[PBEsol+U] AgAlO2 (space group Pna21), Zn substituting for Al, 1 in 8 (remark: doubtful: the moment doesn't fit the electron count, so bands are partly filled on this k-mesh): total magnetization of the cell = 0.537 Bohr magnetons, maximum spin magnetic moment on a single atom = 0.066 Bohr magnetons
[PBEsol+SOC] c-trizirconium tetranitride, Rh_{Zr} defect, 16.7% Rh doping (remark: doubtful: the moment doesn't fit the electron count, so bands are partly filled on this k-mesh): total magnetization of the cell = 0.652 Bohr magnetons, maximum spin magnetic moment on a single atom = 0.305 Bohr magnetons, maximum absolute m_orb over all atomic sites = 0.019 Bohr magnetons
[vdW-DF-C09] Na3LuCl6 (space group R-3), neutral Cl interstitial, 30-atom cell: total magnetization of the cell = 1 Bohr magnetons, maximum spin magnetic moment on a single atom = 0.434 Bohr magnetons
[rVV10] cinnabar-type mercury oxide, Cu_{Hg} defect, 1 out of 12: total magnetization of the cell = 1 Bohr magnetons, maximum spin magnetic moment on a single atom = 0.529 Bohr magnetons
[N12] Sr2CuO2Cl (space group R-3m, #166), F_{O} defect, 1 out of 8: total magnetization of the cell = 0.983 Bohr magnetons, maximum spin magnetic moment on a single atom = 0.257 Bohr magnetons
[r2SCAN-L] plutonium(III) bromide (PuBr3) (space group Cmcm, #63), Cd_{Pu} defect, 1 out of 6: total magnetization of the cell = 24 Bohr magnetons, maximum spin magnetic moment on a single atom = 4.905 Bohr magnetons
[DD-RSH-CAM] magnesium dicarbide (MgC2) (space group P42/mnm, #136), As_{Mg} defect, 1 out of 16: total magnetization of the cell = 1 Bohr magnetons, maximum spin magnetic moment on a single atom = 0.355 Bohr magnetons
[SOGGA] ScIn2Al2N5 (space group Cm, #8), V_{Al}⁰ defect (site 2 of 2), calculated in a cell of 30 atoms: total magnetization of the cell = 1.034 Bohr magnetons, maximum spin magnetic moment on a single atom = 0.311 Bohr magnetons
[r²SCAN] Ba2ZnAs2 (space group C2/c, #15), Ga_{Zn} defect, 1 out of 6 (remark: doubtful): total magnetization of the cell = 0.000 Bohr magnetons, maximum spin magnetic moment on a single atom = 0.000 Bohr magnetons
[r²SCAN] Cd4Zn4S7Se (space group P3m1, #156), Cu_{Zn} defect (site 3 of 4), 1 out of 12 (remark: doubtful: the moment doesn't fit the electron count, so bands are partly filled on this k-mesh): total magnetization of the cell = 0.770 Bohr magnetons, maximum spin magnetic moment on a single atom = 0.359 Bohr magnetons
[r2SCAN+D3(BJ)] KYIn2I6 (space group R3, #146), V_{In}⁰ defect (site 2 of 2), calculated in a cell of 30 atoms: total magnetization of the cell = 1 Bohr magnetons, maximum spin magnetic moment on a single atom = 0.350 Bohr magnetons
[optB86b-vdW+U] Ca2SnO4 (space group Pbam), Mn substituting for Ca, 1 in 8: total magnetization of the cell = 5.001 Bohr magnetons, maximum spin magnetic moment on a single atom = 4.629 Bohr magnetons